Computed values

| Formula | System | Method | Remark | Binding energy (positive if bound) relative to a free H atom and a free OH radical (charge 0 before and after) [eV] | Binding energy (positive if bound) relative to a free H atom and a free OH radical (Fermi level at the VBM of 4H-SiC) [eV] | Binding energy (positive if bound) relative to a free H atom and a free OH radical (Fermi level at mid-gap of 4H-SiC) [eV] | Binding energy (positive if bound) relative to a free H atom and a free OH radical (Fermi level at the CBM of 4H-SiC) [eV] |
|---|---|---|---|---|---|---|---|
| an O vacancy with added H and OH near the interface of SiO2 on the polar faces of 4H-SiC | 0.7 Å into the amorphous SiO2 from interface 2, the C face, (000-1), of 4H-SiC against SiO2 | HSE | one site in one model; a lower structure may be missing; its depth differs with its charge; not checked against measurements | 8.04 | 8.04 | 8.04 | 8.04 |